Simulation summary

Ag$_2$TeCl$_6$ (R$\bar{3}$), (11$\bar{2}$0) biaxial strain, ε = +0.5% | rev-vdW-DF2 | energy relative to the unstrained cell: 0.046 meV/atom | mean in-plane stress, positive in tension: 0.126 GPa
SrPd$_5$Ga$_2$ (Immm), (100) biaxial strain, ε = -2.4% | SevenNet-0 (machine-learned potential) | energy relative to the unstrained cell: 9.308 meV/atom | mean in-plane stress, positive in tension: -3.556 GPa
PdSBr (C2/m), (001) biaxial strain, ε = +3% | r2SCAN+rVV10 | energy relative to the unstrained cell: 9.356 meV/atom | mean in-plane stress, positive in tension: 2.135 GPa
U$_2$N$_2$Te (I4/mmm), [100]–[001] shear strain: +5.4% | PET-OMat-S (machine-learned potential) | energy relative to the unstrained cell: 4.948 meV/atom | shear stress: 1.552 GPa
ordered Hg$_{0.4}$Cd$_{0.6}$Te (R3m), (11$\bar{2}$0) biaxial strain, ε = -1% | r²SCAN | energy relative to the unstrained cell: 1.595 meV/atom | mean in-plane stress, positive in tension: -0.654 GPa
IrWO4 (I41md), +1.6% uniaxial strain along [100], other dimensions held | r²SCAN (remark: doubtful) | energy relative to the unstrained cell: 3.804 meV/atom
A15 V$_3$Sn, (111) biaxial strain, ε = -0.5% | r2SCAN+SOC | energy relative to the unstrained cell: 0.264 meV/atom | mean in-plane stress, positive in tension: -0.422 GPa
Cd2Hg2STe3 (P3m1), -0.5% biaxial strain in the (0001) plane | r²SCAN | energy relative to the unstrained cell: 0.377 meV/atom | mean in-plane stress, positive in tension: -0.369 GPa
RhNiAgIn$_3$ (Amm2), (001) biaxial strain, ε = +2% | PBEsol (remark: doubtful) | energy relative to the unstrained cell: 7.480 meV/atom
LaY5As6 (C2/m), +2% biaxial strain in the (010) plane | PET-MAD-S 1.6 (machine-learned potential) | energy relative to the unstrained cell: 9.326 meV/atom | mean in-plane stress, positive in tension: 2.786 GPa
Ba$_2$Sr$_4$N$_3$H$_3$ (C2/m), (010) biaxial strain, ε = +0.5% | r2SCAN+rVV10 | energy relative to the unstrained cell: 0.258 meV/atom | mean in-plane stress, positive in tension: 0.405 GPa
In3GaPAs3 (Cm), +2% biaxial strain in the (001) plane | PBEsol | energy relative to the unstrained cell: 5.921 meV/atom | mean in-plane stress, positive in tension: 1.916 GPa
C$_4$H$_{20}$Cl$_6$Ir$_2$O$_6$ (P$\bar{1}$), (001) plane strained biaxially by +1.6%, remaining dimensions unchanged | r2SCAN+D3(BJ) | energy relative to the unstrained cell: 0.591 meV/atom | mean in-plane stress, positive in tension: 0.508 GPa
Ca6SnSiO2 (P4/mmm), +2.4% biaxial strain in the (110) plane | SOGGA11 | energy relative to the unstrained cell: 6.512 meV/atom | mean in-plane stress, positive in tension: 2.073 GPa
BaAl$_2$O$_4$ (P6$_3$22), (0001) biaxial strain, ε = +1.2% | r²SCAN | energy relative to the unstrained cell: 2.209 meV/atom | mean in-plane stress, positive in tension: 2.256 GPa
Bi2CN2O2 (P-3m1), +2.4% biaxial strain in the (10-10) plane, other dimensions held | PBEsol | energy relative to the unstrained cell: 12.03 meV/atom | mean in-plane stress, positive in tension: 5.248 GPa
C$_{13}$H$_{11}$Br$_2$N$_2$Sb (Cm), (001) plane strained biaxially by +2%, remaining dimensions unchanged | PET-MAD-S 1.6 (machine-learned potential) | energy relative to the unstrained cell: 0.497 meV/atom | mean in-plane stress, positive in tension: 0.276 GPa
MgCu$_4$Sn (F$\bar{4}$3m), -2.25% strain along the [001] axis, no transverse cell relaxation | MACE-MPA-0 (machine-learned potential) | energy relative to the unstrained cell: 3.416 meV/atom | uniaxial stress, positive in tension: -3.384 GPa
Ti$_4$Mn$_3$Rh (P4/mmm), -4.5% strain along the [110] axis, no transverse cell relaxation | MACE-MPA-0 (machine-learned potential) | energy relative to the unstrained cell: 24.64 meV/atom | uniaxial stress, positive in tension: -13.56 GPa
Rh$_3$Ni$_3$Ru$_2$Al$_8$ (P4/mmm), (001) plane strained biaxially by +1%, remaining dimensions unchanged | SevenNet-0 (machine-learned potential) | energy relative to the unstrained cell: 2.763 meV/atom | mean in-plane stress, positive in tension: 3.289 GPa
Ba$_3$Sn$_2$O$_7$ (Cmmm), (100) biaxial strain, ε = -2.4% | MACE-MPA-0 (machine-learned potential) | energy relative to the unstrained cell: 7.202 meV/atom | mean in-plane stress, positive in tension: -2.781 GPa
BaScAuTe$_3$ (Cmcm), (001) plane strained biaxially by -2.4%, remaining dimensions unchanged | PET-OMat-S+D3(BJ) (machine-learned potential) | energy relative to the unstrained cell: 12.26 meV/atom | mean in-plane stress, positive in tension: -2.987 GPa
TiAl3-type Pd3In (I4/mmm), +1.5% uniaxial strain along [100] | PET-OMat-S (machine-learned potential) | energy relative to the unstrained cell: 1.060 meV/atom | uniaxial stress, positive in tension: 1.384 GPa
Pb$_7$S$_3$SeTe$_3$ (R3m), (10$\bar{1}$0) biaxial strain, ε = -4.5% | SevenNet-0 (machine-learned potential) | energy relative to the unstrained cell: 23.34 meV/atom | mean in-plane stress, positive in tension: -2.750 GPa
Cd$_6$S$_2$SeTe$_3$ (P3m1), (10$\bar{1}$0) biaxial strain, ε = -1.6% | r²SCAN | energy relative to the unstrained cell: 3.753 meV/atom | mean in-plane stress, positive in tension: -1.102 GPa
TiVGe4 (F222), +1.6% biaxial strain in the (001) plane | SevenNet-l3i5 (machine-learned potential) | energy relative to the unstrained cell: 4.718 meV/atom | mean in-plane stress, positive in tension: 2.917 GPa
Ta$_2$MoPd$_9$ (P4/mmm), (001) plane strained biaxially by +3.6%, remaining dimensions unchanged | MACE-MPA-0 (machine-learned potential) | energy relative to the unstrained cell: 48.26 meV/atom | mean in-plane stress, positive in tension: 12.40 GPa
Ta$_2$WMo$_6$ (C2/m), ε_[001] = +2%, uniaxial | EAM (force field) | energy relative to the unstrained cell: 5.765 meV/atom | uniaxial stress, positive in tension: 5.701 GPa
Ba$_2$PbTiO$_6$ (Fm$\bar{3}$m), (001) biaxial strain, ε = +1% | PET-OMAD-S (machine-learned potential) | energy relative to the unstrained cell: 2.287 meV/atom | mean in-plane stress, positive in tension: 2.598 GPa
Hf$_2$SnSe$_6$ (C2/m), [010]–[100] shear strain: +5.4% | rev-vdW-DF2 | energy relative to the unstrained cell: 4.647 meV/atom | shear stress: 1.049 GPa
6H-Ba$_4$Ta$_2$O$_9$ (P6$_3$/m), ε_[1$\bar{1}$00] = +1.2%, uniaxial | PBEsol | energy relative to the unstrained cell: 0.669 meV/atom | uniaxial stress, positive in tension: 1.110 GPa
HfZrTaS$_6$, nanosheet, under an in-plane biaxial strain of +1.2% | MACE-MPA-0 (machine-learned potential) | energy relative to the unstrained cell: 3.255 meV/atom | mean in-plane stress, positive in tension: 1.129 N/m